Formula  Symmetry  System  Method  Remark  Result  lab value
BaPbZr2O6  No. 121  -  DFT-PBE  doubtful  electron effective mass m* 0.48 mₑ  -
Fe5Ni  No. 187  in the unit cell of Ru5Ni  DFT-PBEsol  doubtful  net spin moment 2.00 μB per atom  -
Ta2WPtSe8  P3m1  -  DFT (LDA)  doubtful: it includes the strain energy of another functional's geometry  E_f -0.53 eV/atom  -
ordered In0.875Ga0.125  No. 65  -  WC  -  theoretical energy gap 0.00 eV  -
In2GaAlS6  Cm  -  GW (G₀W₀@PBE)  -  theoretical smallest valence-to-conduction band gap at the same k-point 2.502 eV  -
ordered Hf0.5Zr0.5Se2  No. 115  -  DFT-PBE  doubtful  lowest ω_opt(Γ) (< 0 if imaginary) -49.57 1/cm  -
W2Mo2Se7Te  Pm  -1.5% biaxial strain in the (100) plane  GFN1-xTB (tight binding)  doubtful: it relaxed to a cell whose proportions differ from the given one's by over 8%  electron effective mass m* 0.69 mₑ  -
ordered Ga0.75Al0.25P  No. 38  (001) biaxial strain, ε = +1%  PW91  -  cell volume per atom 21.4 A^3/atom  -
PdPt3Ge2Si2  No. 6  -  MACE-MPA-0 (machine-learned potential)  -  bulk modulus B0 154 GPa  -
IrAl  No. 156  -3% (0001) biaxial strain, out-of-plane dimension fixed  DFT (r2SCAN)  -  mean density of states in a window of roughly ±0.2 eV centred on EF 0.505 states/eV per atom  -
CuCo2  No. 164  -  DFT-PBEsol  without LO-TO splitting  ω_max(Γ) 299 1/cm  -
Ta2NbN3  No. 189  -  DFT-PBEsol  -  cell volume per atom 11.2 A^3/atom  -
MoSeTe  No. 164  (0001) biaxial strain, ε = -1.2%  PBE+D3(BJ)  -  cell length a 3.345 angstrom; lattice parameter c 13.29 angstrom; density 7.797 g cm⁻³; average nearest-neighbor distance 2.589 angstrom; shortest Mo–neighbor distance in the first coordination shell 2.532 angstrom; longest center-to-vertex distance in the Mo coordination polyhedron 2.703 angstrom  -
ordered GeS0.5Se0.5  -  ultrathin sheet  HSE03  -  ionization energy 4.94 eV  -
HfTiN  Cmmm  -  PET-OMat-S (machine-learned potential)  -  E_f -1.33 eV/atom  -
Hf3Nb2N5  No. 166  at 3 GPa  DFT (r2SCAN)  -  mean density of states in a window of roughly ±0.2 eV centred on EF 0.304 states/eV per atom  -
AlNbO4  P21  -  MACE-MPA-0 (machine-learned potential)  -  isotropic shear modulus μ (Hill approximation) 81.01 GPa; Hill-averaged Young's modulus 213.2 GPa; VRH Poisson's ratio 0.316; longitudinal sound velocity vl (polycrystalline) 7.766 km/s; transverse sound velocity vt of the polycrystalline aggregate 4.029 km/s; elastic Debye temperature θD 619.1 K  -
ordered RuGe0.25Si0.75  No. 146  uniaxial strain ε = -1.5% along [0001]  DFT (r2SCAN)  -  E_strain 3.318 meV per atom; uniaxial stress (+ tensile, − compressive) -5.279 GPa  -
Ag6InSn  No. 25  -  PET-OMat-S (machine-learned potential)  -  cell volume per atom 19.8 A^3/atom  -
wurtzite LiCl  -  -  hybrid DFT (HSE06)  -  theoretical smallest valence-to-conduction band gap at the same k-point 7.338 eV  LiCl (rock salt, Fm-3m): band gap 9.4 eV (mostly low-temperature values)
RbNa2CrO3  Pnma  -  PBE+U  -  cell volume per atom 16.2 A^3/atom  -
ordered Zn0.75Cd0.25  No. 139  -  DFT-PBE  -  mean density of states in a window of roughly ±0.2 eV centred on EF 0.351 states/eV per atom; mean magnitude of the group velocity on the Fermi surface 13.38 10⁵ m/s  -
AuCuIn8  No. 21  (001) biaxial strain, ε = -3%  DFT-PBEsol  -  average in-plane stress (σxx + σyy)/2 (tensile > 0) -2.935 GPa  -
KLi7Ni2O6  No. 12  -  PBE+U  -  net spin moment 0.00 μB per atom  -